Simulation summary

- K2NaSbO4 (No. 82): DFT-PBEsol shear modulus (Hill average) 8.04 GPa, Young's modulus (Hill average) 22.12 GPa, elastic constant C11 75.27 GPa, elastic constant C12 18.11 GPa, elastic constant C13 31.00 GPa
- Ne (P63/mmc), at 1.5 GPa: rVV10 shear modulus (Hill average) 5.28 GPa, Young's modulus (Hill average) 13.94 GPa, elastic constant C11 21.09 GPa, elastic constant C12 9.95 GPa, elastic constant C13 7.90 GPa